At the transition-state theory on rev-vdW-DF2//r2SCAN+rVV10 level, the reaction MoOCl4 → MoOCl3* + Cl* at a full inhibitor layer of acetic acid (bound by AcOH → C2H3O2* + ½ H2; 7.4 per nm²), less one molecule per cell, on W(110) (clean surface) (1.48 nm² cell, gas at 10 Pa) (remark: not checked against measurements; a product has no bond to the surface, and might desorb; each molecule is taken to wait as the bound ion; the adsorbed precursor is ionized, so this holds only at about one per cell; the inhibitors move aside, over an unknown barrier; the product can fall back, so it assumes a further step that takes 1 s; the top may be a constrained point on the way into the layer; with estimated vibrations) shows a log10 of the net rate per site in s⁻¹ at 250 °C, ignoring competing reactions of -7.5, a log10 of the net rate per site in s⁻¹ at 400 °C, ignoring competing reactions of -6.1 and a log10 of the net rate per site in s⁻¹ at 550 °C, ignoring competing reactions of -6.1.
According to transition-state theory on rev-vdW-DF2//r2SCAN+rVV10, the reaction NH2* + phenol → OPh* + NH3 on amorphous Si₃N₄ with surface densities of 4.3 NH₂ and 4.3 NH per nm² (1.16 nm² cell, gas at 10 Pa) (remark: this method missed its lab check on sticking probabilities; its edge-sharing tetrahedra may be unusually reactive; one patch of a glass that a learned potential made; the slab has a lower form; with estimated vibrations) has a log10 of the net rate per site in s⁻¹ at 150 °C, ignoring competing reactions of -3.5, a log10 of the net rate per site in s⁻¹ at 250 °C, ignoring competing reactions of -3.1, a log10 of the net rate per site in s⁻¹ at 350 °C, ignoring competing reactions of -2.8 and a log10 of the net rate per site in s⁻¹ at 450 °C, ignoring competing reactions of -2.5.
At the transition-state theory on optB88-vdW//r2SCAN+rVV10 level, the reaction O-H* + MoO2Cl2 → O-MoO2Cl* + HCl at a full inhibitor layer of 3-hexyne (bound by hexyne + H* → C6H11*; 2.5 per nm²) on a-HfO₂ slab with 6.7 surface OH per nm² (1.19 nm² cell, gas at 10 Pa) (remark: not checked against measurements; an unconfirmed saddle; one patch of a glass that a learned potential made; with estimated vibrations) shows a log10 of the net rate per site in s⁻¹ at 250 °C, ignoring competing reactions of -2.2, a log10 of the net rate per site in s⁻¹ at 400 °C, ignoring competing reactions of -1.9 and a log10 of the net rate per site in s⁻¹ at 550 °C, ignoring competing reactions of -1.7.
At the transition-state theory on rev-vdW-DF2//r2SCAN+rVV10 level, the reaction HexSH → C6H13S* + H* (by S-H scission; HexSH = hexanethiol) on Mo(110) (clean surface) (1.12 nm² cell, gas at 10 Pa) (remark: this method missed its lab check on sticking probabilities; an upper limit; no saddle was found) shows a log10 of the net rate per site in s⁻¹ at 150 °C, ignoring competing reactions of 4.4, a log10 of the net rate per site in s⁻¹ at 250 °C, ignoring competing reactions of 4.3, a log10 of the net rate per site in s⁻¹ at 350 °C, ignoring competing reactions of 4.3 and a log10 of the net rate per site in s⁻¹ at 450 °C, ignoring competing reactions of 4.3.
At the transition-state theory on rev-vdW-DF2//r2SCAN+rVV10 level, the reaction Si-H* + MoO2Cl2 → Si-Cl* + MoHO2Cl at a full inhibitor layer of butylphosphonic acid (bound by BuPO3H2 + H* → PC4H10O3* + H2; 5.1 per nm²) on H-capped silicon (100)-(2×1) surface, one H on each atom of the dimers (1.18 nm² cell, gas at 10 Pa) (remark: not checked against measurements; a higher saddle may lie on the way; from a constrained structure, not a true saddle; the true top may be higher; with estimated vibrations) shows a log10 of the net rate per site in s⁻¹ at 250 °C, ignoring competing reactions of -25.6, a log10 of the net rate per site in s⁻¹ at 400 °C, ignoring competing reactions of -19.9 and a log10 of the net rate per site in s⁻¹ at 550 °C, ignoring competing reactions of -16.3.
According to transition-state theory on optB88-vdW//r2SCAN+rVV10, the reaction O-H* + TiCl4 → O-TiCl3* + HCl at a full inhibitor layer of butanethiol (bound by BuSH + OH* → C4H9S* + H2O; 2.7 per nm²) on a-TiO₂ slab with 4.1 surface OH per nm² (1.46 nm² cell, gas at 10 Pa) (remark: not checked against measurements; an unconfirmed saddle; one patch of a glass that a learned potential made; the separated products may be too high; with estimated vibrations) has a log10 of the net rate per site in s⁻¹ at 150 °C, ignoring competing reactions of 3.2, a log10 of the net rate per site in s⁻¹ at 250 °C, ignoring competing reactions of 4.2 and a log10 of the net rate per site in s⁻¹ at 350 °C, ignoring competing reactions of 4.2.
At the transition-state theory on r2SCAN+rVV10 level, the reaction MoCl5 → MoCl4* + Cl* at a full inhibitor layer of aniline (bound by aniline + OH* → C6H6N* + H2O; 2.3 per nm²), less one molecule per cell, on hydroxylated monoclinic ZrO2(-111), with 4.5 bridging OH per nm² (1.33 nm² cell, gas at 10 Pa) (remark: not checked against measurements; the product can fall back, so it assumes a further step that takes 1 s; with estimated vibrations) shows a log10 of the net rate per site in s⁻¹ at 250 °C, ignoring competing reactions of -0.9, a log10 of the net rate per site in s⁻¹ at 400 °C, ignoring competing reactions of -0.7 and a log10 of the net rate per site in s⁻¹ at 550 °C, ignoring competing reactions of -0.6.
According to transition-state theory on HSE06-D3(BJ)//r2SCAN+rVV10, the reaction O-H* + HfCl4 → O-HfCl3* + HCl at a full inhibitor layer of bis(dimethylamino)dimethylsilane (bound by SiMe2(NMe2)2 + H* → SiC4H12N* + C2H7N; 2.1 per nm²) on a-SiO₂ slab with 4.1 surface OH per nm² (1.45 nm² cell, gas at 10 Pa) (remark: not checked against measurements; from a constrained structure, not a true saddle; one patch of a glass that a learned potential made; the slab has a lower form; the top may be a constrained point on the way into the layer; with estimated vibrations) has a log10 of the net rate per site in s⁻¹ at 150 °C, ignoring competing reactions of 4.1, a log10 of the net rate per site in s⁻¹ at 250 °C, ignoring competing reactions of 3.9 and a log10 of the net rate per site in s⁻¹ at 350 °C, ignoring competing reactions of 3.4.
According to transition-state theory on r2SCAN+rVV10, the reaction Ru(tmm)(CO)3 → C7H5O3Ru* + H* (by C-H scission; Ru(tmm)(CO)3 = tricarbonyl(trimethylenemethane)ruthenium) at a full inhibitor layer of aniline (bound by aniline → aniline*; 1.8 per nm²) on bare Pt(111) (1.67 nm² cell, gas at 10 Pa) (remark: not checked against measurements; from a constrained structure, not a true saddle; no path to this product was searched; the inhibitors move aside, over an unknown barrier; the top may be a constrained point on the way into the layer; with estimated vibrations) has a log10 of the net rate per site in s⁻¹ at 150 °C, ignoring competing reactions of -0.9, a log10 of the net rate per site in s⁻¹ at 250 °C, ignoring competing reactions of -1.1 and a log10 of the net rate per site in s⁻¹ at 350 °C, ignoring competing reactions of -1.1.
At the transition-state theory on r2SCAN+rVV10 level, the reaction Ru(tmm)(CO)3 → Ru(tmm)(CO)2* + CO* (Ru(tmm)(CO)3 = tricarbonyl(trimethylenemethane)ruthenium) at a full inhibitor layer of benzaldehyde (bound by benzaldehyde → C7H5O* + ½ H2; 2.5 per nm²) on Ru(0001) (clean surface) (1.57 nm² cell, gas at 10 Pa) (remark: not checked against measurements; a spectator ligand has slipped on or left its metal; from a constrained structure, not a true saddle; other bonds change too; the inhibitors move aside, over an unknown barrier; the product can fall back, so it assumes a further step that takes 1 s; the top may be a constrained point on the way into the layer; with estimated vibrations) shows a log10 of the net rate per site in s⁻¹ at 150 °C, ignoring competing reactions of -21.2, a log10 of the net rate per site in s⁻¹ at 250 °C, ignoring competing reactions of -17.4 and a log10 of the net rate per site in s⁻¹ at 350 °C, ignoring competing reactions of -16.4.
At the transition-state theory on rev-vdW-DF2//r2SCAN+rVV10 level, the reaction Mo(MeCp)(CO)2(NO) → O* + C8H7MoNO2* (Mo(MeCp)(CO)2(NO) = dicarbonyl(methylcyclopentadienyl)(nitrosyl)molybdenum) on clean TiN(100) (1.16 nm² cell, gas at 10 Pa) (remark: this method missed its lab check on sticking probabilities) shows a log10 of the net rate per site in s⁻¹ at 150 °C, ignoring competing reactions of 4.2, a log10 of the net rate per site in s⁻¹ at 250 °C, ignoring competing reactions of 4.2, a log10 of the net rate per site in s⁻¹ at 350 °C, ignoring competing reactions of 4.1 and a log10 of the net rate per site in s⁻¹ at 450 °C, ignoring competing reactions of 4.1.
At the transition-state theory on r2SCAN+rVV10 level, the reaction MoCl5 → MoCl4* + Cl* at a full inhibitor layer of ethanol (bound by EtOH + OH* → C2H5O* + H2O; 4.7 per nm²) on amorphous Ta2O5 with 4.7 OH per nm² (1.27 nm² cell, gas at 10 Pa) (remark: not checked against measurements; an unconfirmed saddle; in the adsorbed product the ligand only bridges to the surface; one patch of a glass that a learned potential made; the product can fall back, so it assumes a further step that takes 1 s; the slab has a lower form; with estimated vibrations) shows a log10 of the net rate per site in s⁻¹ at 250 °C, ignoring competing reactions of -10.9, a log10 of the net rate per site in s⁻¹ at 400 °C, ignoring competing reactions of -11.4 and a log10 of the net rate per site in s⁻¹ at 550 °C, ignoring competing reactions of -11.7.